First-principles data

Task: estimate the DFT-PBEsol result for the (1 0 0) surface plane of orthorhombic In₅ZnLa₆ [No. 65] (8.2 Å thin film).
Answer: average DOS within approximately ±0.2 eV of the Fermi level 1.274 states/eV per atom

Task: estimate the DFT (r2SCAN) result for tetragonal Al₃Sc₂La [No. 123].
Answer: formation enthalpy -0.44 eV atom⁻¹

Task: estimate the MS-PBEl result for the (1 0 0) surface plane of tetragonal NiThSi [No. 109] (8.1 Å thin film) (remark: doubtful: it includes the strain energy of another functional's geometry).
Answer: surface energy σ 1.70 J m-2

Q: What does PET-OMAD-S (machine-learned potential) give for Ta3Pt4 [I4/mmm]?
A: The lowest Γ-point phonon frequency excluding acoustic modes (imaginary reported as negative) is 70.64 cm-1.